Calculations on an O atom (bonded to 1 In and 2 Ga; 3.22 Å from the defect) at interstitial H (charge +1; as a hydroxyl; nearest metals Ga at 2.3 Å, Zn at 2.5 Å, Ga at 2.5 Å, Ga at 2.5 Å and Zn at 2.8 Å) in amorphous In-Ga-Zn-O (In:Ga:Zn = 1:4:1) with r2SCAN (remark: not checked against measurements; a learned potential made the glass; without the cell's charged background, about 0.2 eV higher per unit of positive charge; with the core hole its sign may differ) yield an O 1s XPS binding energy shift (initial-state approximation) referenced to the mean of all O sites in the defect-free film of -0.56 eV and an O 1s binding energy shift without final-state effects, relative to the same atom in the absence of the defect of 0.14 eV.

Calculations on the 3-cation-layer CeO$_{2}$(110) slab (fluorite, Fm-3m) in vacuum (unpassivated) with one-shot HSE06 on r2SCAN+rVV10 orbitals and geometries (remark: not checked against measurements; one-shot gaps come out too wide in this compound; the k-mesh can miss a band edge) yield a depth of the bulk conduction band minimum below the mean vacuum level of the two faces of 1.39 eV.

With HSE06, we obtain for interstitial Ti (Ti$_{\mathrm{i}}$) diffusion in diamond cubic elemental silicon (Fd$\bar{3}$m) (path: the lowest for long-range travel, charge +1) (remark: the same calculation in r2SCAN missed its lab check) a migration volume ΔV$_{m}$ = ∂E$_{m}$/∂P of 8.8 Å^3, a rate of change of the diffusion barrier with equibiaxial tensile strain in the (001) plane, lowest value over orientations of -73 meV/%, a rate of change of the diffusion barrier with equibiaxial tensile strain in the (001) plane, highest value over orientations of -65 meV/%, a minimum strain derivative of the migration barrier over orientations, uniaxial stress along [110] (tensile strain positive) of -76 meV/% and an upper limit over orientations of the slope of hopping barrier versus tensile strain, uniaxial loading along [110] of 8 meV/%.

Calculations on ZnO (wurtzite), Mg content 33.3% of cation sites ((0001) film, equibiaxial strain -1%, one SQS realization (Zn$_{32}$Mg$_{16}$O$_{48}$), single polarization domain) with r2SCAN+rVV10 yield a clamped-ion term e33^(0) of -0.52 C/m², an internal-strain contribution to the piezoelectric constant e33 of 1.81 C/m² and a clamped-ion elastic constant C33 of 310 GPa.

With vdW-DF2, we obtain for NH$_{3}$ adsorbed on the bare (0001) facet of Ru (undissociated, 0.99 molecules/nm²) (remark: the same calculation in r2SCAN+rVV10 missed its lab check) an E$_{ads}$ (negative for stable adsorption) of -0.90 eV.

With ωB97M-V//ωB97X-D3(BJ), we obtain for the gas-phase dissociative ionization e⁻ + AcOEt → OAc + C2H5⁺ + 2 e⁻ (parent molecule: ethyl acetate) a minimum energy thermochemically required for the reaction at 0 K of 11.82 eV.

With HSE06 ΔSCF on r2SCAN+rVV10 geometries, we obtain for a surface Al atom (bonded to 3 O, and to O of the adsorbate; 0.3 Å above the adsorbate-free surface's top heavy atom) beside reacted hexafluoroacetylacetone (enol) (split into C5HF6O2 (on Al) and H (on O)) on clean α-Al$_{2}$O$_{3}$(0001) slab (adsorbed at an areal density of 0.73/nm²) (remark: its lab check passed, but had no case like this; other products may be lower) an Al 2p3/2 binding energy shift relative to the substrate peak of 0.30 eV.

Calculations on an anatase cell of 8 TiO$_{2}$ units in which erbium replaces 1 of the titanium atoms and fluorine replaces 1 of the oxygen atoms (T = 0 K, single domain, strain fixed at the zero-stress geometry, most favorable configuration found, SG Cm, ideal anatase cell axes, a ≤ b) with LDA (remark: the same calculation in r2SCAN+rVV10 missed its lab check; functionals disagree over twofold along one direction; functionals disagree on whether it's polar; the cell is polar, so this may be a frozen ferroelectric's response) yield a mean static relative permittivity of 48.2, a static k-value in the a direction of 36.6, a total (electronic + ionic) dielectric constant along b of 85.0 and a c-axis static dielectric constant of 22.9.

Calculations on Li interstitial at the (0001) I2 stacking fault in ZnO (zinc monoxide) (P6$_{3}$mc) (in the q = +1 charge state) with r2SCAN yield a Q$_{Bader}$(Li), lowest-energy fault site of 0.87 e, a nearest-neighbour distance of Li at the lowest-energy site in the fault of 1.87 Å, a QTAIM charge of Li at a site remote from the fault of 0.88 e and a nearest-neighbor distance of Li far from the fault of 1.914 Å.

Calculations on interstitial N in InGaZnO4 (P2/m) (Ga and Zn ordered in rows, charge +2, spin 1/2, about Cs symmetry, nucleus: N with 2 O at 1.33 to 1.36 Å and 1 In at 2.20 Å, part of the defect and with the most spin) with HSE06 yield a p-orbital spin population in the atom's PAW sphere of 0.497 electrons.

With PBEsol, we obtain for the band of the rock of GeH3 bonded to Si (mixed with the motion of the slab's own bonds; 2 modes per cell) at the reacting site after the step GeH4(g) → GeH3* + H* (at the two atoms of one dimer (bare Si and bare Si)) on clean Si0.5Ge0.5(001)-2×1 (in-plane cell area of 2.5 nm²) (remark: not checked against measurements; the product may have lower forms) an infrared intensity per cell for polarization perpendicular to the surface of 0.6 km/mol.

With ωB97M(2)//PBE0-D3(BJ), we obtain for the gas-phase reaction AlH2(dmap) → AlH2(CH3NCH2CH(CH3)O) + CH3 (dmap: 1-dimethylamino-2-propoxide) (remark: not checked against measurements) a reaction enthalpy at 298 K of 336.6 kJ/mol.

With transition-state theory on r2SCAN-D4//PBE0-D3(BJ), we obtain for the gas-phase reaction BiH2(NEtMe) → BiH3 + MeN=CHMe (remark: not checked against measurements) a log10(k∞/s⁻¹) at 200 °C of -12.4, a log10(k∞/s⁻¹) at 300 °C of -7.9 and a log10(k∞/s⁻¹) at 400 °C of -4.7.

With ωB97X-D3(BJ), we obtain for gaseous ScBr2(NH2)⁻ (doublet, anion of: amidodibromoscandium) a Hirshfeld atomic charge of Sc of 0.16 e, a partial charge per Br atom (Hirshfeld) of -0.41 e, a net charge on the amido ligand from Hirshfeld population analysis of -0.34 e, a Hirshfeld spin density on Sc of 0.94, a Hirshfeld spin population per Br atom of 0.02 and a Hirshfeld-integrated spin density on the amide (NH2) ligand of 0.02.

With HSE06 on r2SCAN+rVV10 geometries, we obtain for layered hexagonal GaN, held flat, with Ge substituted on 18.8% of cation sites and 6.25% of cation sites left vacant for charge compensation (cell and ions relaxed to zero stress, single Ga$_{36}$Ge$_{9}$N$_{48}$ SQS cell) (remark: not checked against measurements) an E − E$_{wz}$ of 399.8 meV per formula unit.

Calculations on an O atom (bonded to 2 Ga and 1 Zn; to 3 Ga and 1 Zn without the defect; 3.81 Å from the defect) at an O vacancy holding two H (charge +2; as one H on metal and a hydroxyl; the missing O was bonded to 1 Ga and 3 Zn; nearest metals Zn at 1.8 Å, Zn at 1.9 Å, Zn at 2.1 Å, Ga at 2.4 Å and In at 3.4 Å) in amorphous In-Ga-Zn-O (In:Ga:Zn = 1:2:1) with r2SCAN (remark: such values missed their lab check; a learned potential made the glass) yield a ¹⁷O quadrupole coupling constant (C_Q) of -3.42 MHz and a quadrupolar asymmetry of 0.78.

Calculations on the transition state of the gas-phase abstraction Ru(CH2CHCHCH2)(PhEt) + H → Ru(cyclo[C(CHCH3)CHCHCHCHCH])(CH2CHCHCH2) + H2 (doublet path; PhEt: ethylbenzene) with ωB97X-D3(BJ) yield a magnitude of the imaginary vibrational frequency of 1410 cm^-1, a sum of Hirshfeld charges on the atoms of the first reactant of 0.03 e and a net spin population on the first reactant fragment of 0.52.

Calculations on the reaction C2H5* → CH3* + CH2* on Mo(110) with harmonic transition-state theory on rev-vdW-DF2 (remark: this method missed its lab check on barriers) yield a log10 of the forward rate constant in s⁻¹ at 200 °C of 1.6, a log10 of the forward rate constant in s⁻¹ at 300 °C of 3.8, a log10 of the forward rate constant in s⁻¹ at 400 °C of 5.4 and a lg(k$_{rev}$/s⁻¹) at 300 °C, site-normalised, unit coverages of -1.7.

Calculations on butanal adsorbed on pristine Pt(111) (A = 1.07 nm² per cell) with transition-state theory on rev-vdW-DF2//r2SCAN+rVV10 (remark: this method missed its lab check on desorption; its electronic state is in doubt) yield an Arrhenius activation energy for molecular desorption (250 °C) of 0.59 eV, a log10(k$_{des}$/s⁻¹) for molecular desorption at 150 °C of 11.2 and a log10(k$_{des}$/s⁻¹) for molecular desorption at 250 °C of 12.6.

Calculations on the gas-phase reaction TeH(CF3) → Te + CHF3 with CCSD(T)//PBE0-D3(BJ) (remark: not checked against measurements; spin-orbit coupling is treated only roughly) yield a reaction enthalpy at 298 K of 40.3 kJ/mol.

With a collision-limit estimate on PBE0-D3(BJ), we obtain for the gas-phase reaction [AlMe2(NH2)]2 → 2 AlMe2(NH2) (remark: not checked against measurements) a log10 k$_{∞}$ (s⁻¹), upper bound, 200 °C of -6.3, a log10 k$_{∞}$ (s⁻¹), upper bound, 300 °C of -1.7 and a log10 k$_{∞}$ (s⁻¹), upper bound, 400 °C of 1.4.

Calculations on *TiH(NH$_{2}$)F → *TiH(NH$_{2}$) + *F on the N/Ti-terminated TiN(100) facet with optB88-vdW//rev-vdW-DF2 (remark: the same calculation in rev-vdW-DF2 missed its lab check) yield a forward activation barrier from the adsorbed reactant of 1.55 eV.

With r2SCAN, we obtain for an O atom (bonded to 2 Ga and 1 Zn; 3.53 Å from the defect) at an O vacancy holding two H (charge +2; as one H on metal and a hydroxyl; the missing O was bonded to 3 Ga; nearest metals Ga at 1.6 Å, Ga at 2.0 Å, Ga at 2.7 Å, Ga at 3.4 Å and Ga at 3.4 Å) in amorphous Ga-Zn oxide (Ga:Zn = 2:1) (remark: not checked against measurements; a learned potential made the glass; includes a lasting rearrangement of the glass; without the cell's charged background, about 0.2 eV higher per unit of positive charge; with the core hole its sign may differ) an O 1s XPS binding energy shift (initial-state approximation) referenced to the mean of all O sites in the defect-free film of -0.33 eV and an O 1s binding energy shift without final-state effects, relative to the same atom in the absence of the defect of 0.20 eV.

With ωB97M-V//ωB97X-D3(BJ), we obtain for the gas-phase dissociative ionization e⁻ + WF5(OiPr) → WF4(OiPr)⁺ + F + 2 e⁻ (remark: not checked against measurements) a minimum energy thermochemically required for the reaction at 0 K of 12.54 eV.

With RPBE//rev-vdW-DF2, we obtain for SiH$_{3}$SiH$_{2}$SiH$_{2}$* dissociation to SiH$_{3}$SiH$_{2}$* + SiH$_{2}$* on TaSi$_{2}$(10$\bar{1}$2)-Si (remark: not checked against measurements) a ΔE of reaction with adsorbates at infinite separation of -0.49 eV.

Calculations on the reaction O-[C4H12NSi]* + Ru(EtCp)(NC4H4) → O-Ru(NC4H4)* + [C4H12NSi]EtCp (Ru(EtCp)(NC4H4) = (ethylcyclopentadienyl)(pyrrolyl)ruthenium) at a full inhibitor layer of bis(dimethylamino)dimethylsilane (bound by SiMe2(NMe2)2 + H* → SiC4H12N* + C2H7N; 2.1 per nm²) on amorphous SiO2 with 4.1 OH per nm² (1.45 nm² cell) with r2SCAN+rVV10 (remark: not checked against measurements; one patch of a glass that a learned potential made; the slab has a lower form) yield an energy of the adsorbed products relative to the separated reactants of 2.58 eV and an energy of the separated products relative to the separated reactants of 3.61 eV.

Calculations on the Langmuir–Hinshelwood step cyclo[CCCH$_{2}$CH$_{2}$CCHCHCH$_{2}$](a) + O(a) → cyclo[CCCH$_{2}$CHCCHCHCH$_{2}$](a) + OH(a) over Rh(211) with harmonic transition-state theory on r2SCAN+rVV10//rev-vdW-DF2 (remark: the same calculation in rev-vdW-DF2 missed its lab check on barriers; the slab's lower magnetic state isn't used) yield a 200 °C forward rate constant per site at unit coverages, log10(k/s⁻¹) of 0.4, a 300 °C forward rate constant per site at unit coverages, log10(k/s⁻¹) of 2.6, a 400 °C forward rate constant per site at unit coverages, log10(k/s⁻¹) of 4.2 and a lg(k$_{rev}$/s⁻¹) at 300 °C, site-normalised, unit coverages of -0.7.

With r2SCAN + T-matrix and Boltzmann transport, we obtain for Mg on In's site in zinc-blende InP (F-43m) (charge -1, no free-carrier scattering, 1e20 defects/cm³) (remark: this method missed its lab check on dopants that give free carriers; the change in the bonds probably reaches beyond the atoms calculated) a LTC at room temperature with the defect modelled solely by its mass difference ΔM of 35.1 W/m·K.

With PBEsol on r2SCAN geometries, we obtain for a lattice Al atom given an initial recoil energy in AlN (aluminium nitride) (P6$_{3}$mc) (wurtzite structure, bonded to 4 N, 192-atom cell at 0 K, kicked along [-0.7 1 -0.3 0.12], 50° from pointing at a bonded neighbour, on a line that passes 0.8 Å from the Al atom 3.0 Å ahead, one trajectory after a recoil of 39.1 eV) (remark: not checked against measurements) a stored energy of the relaxed damage of 11.10 eV.

With ωB97M(2)//PBE0-D3(BJ), we obtain for the gas-phase reaction Ni(CO)3(CNMe) → Ni(CO)2(CNMe) + CO (CNMe: methyl isocyanide) (remark: this method missed its lab check) a BDE_298 of 154.4 kJ/mol.

With transition-state theory on HSE06-D3(BJ)//r2SCAN+rVV10, we obtain for the reaction N-H* + HfCp(NMe2)3 → N-Hf(C5H5)(NMe2)2* + HNMe2 (HfCp(NMe2)3 = (cyclopentadienyl)tris(dimethylamido)hafnium) at a full inhibitor layer of CF3COOH (bound by CF3COOH + NH2* → C2O2F3* + NH3; 3.4 per nm²), less one molecule per cell, on amorphous Si3N4 with 4.3 NH2 and 4.3 NH per nm² (1.16 nm² cell, gas at 10 Pa) (remark: not checked against measurements; an unconfirmed saddle; its edge-sharing tetrahedra may be unusually reactive; one patch of a glass that a learned potential made; the slab has a lower form; with estimated vibrations) an activation energy for reaction out of the adsorbed state from the Arrhenius equation at 250 °C of 1.71 eV, a log10 k$_{fwd}$ (k$_{fwd}$ in s⁻¹, adsorbed reactant) at 250 °C of -7.7, a lg(k$_{rev}$/s⁻¹), T = 250 °C of 10.9 and a log10 of the reactive sticking probability at 250 °C of -18.8.

With PBEsol, we obtain for Al$_{0.83}$Sc$_{0.17}$N (wurtzite), Ga content 16.7% of cation sites (no applied stress, one quasirandom Al$_{32}$Sc$_{8}$Ga$_{8}$N$_{48}$ supercell, single-domain homogeneous reversal by way of the h-BN-type structure) a spontaneous polarisation along c, taken as half the switched charge of 124.2 μC cm⁻².